r2SCAN run on MgO in Fm-3m, Pb on Mg's site, charge 0 (remark: such values missed their lab check) finished: initial-state O 1s binding-energy shift from the perfect crystal (mean over 6 atoms 2.3 Å from the defect's centre) = -0.11 eV
r2SCAN run on hexagonal La2O3 in P-3m1, Sr_La-Hf_La associate, charge 0, on the O site with 4 La at 2.37 to 2.45 Å (remark: such values missed their lab check) finished: initial-state O 1s binding-energy shift from the perfect crystal (one atom 1.3 Å from the defect's centre) = 0.01 eV, initial-state O 1s binding-energy shift from the perfect crystal (one atom 2.2 Å from the defect's centre) = 0.18 eV, initial-state O 1s binding-energy shift from the perfect crystal (one atom 2.3 Å from the defect's centre) = -0.28 eV, initial-state O 1s binding-energy shift from the perfect crystal (one atom 2.8 Å from the defect's centre) = 0.17 eV, initial-state O 1s binding-energy shift from the perfect crystal (one atom 3.1 Å from the defect's centre, the lower in value of 2 sorts there) = -0.18 eV, initial-state O 1s binding-energy shift from the perfect crystal (one atom 3.1 Å from the defect's centre, the higher in value of 2 sorts there) = 0.22 eV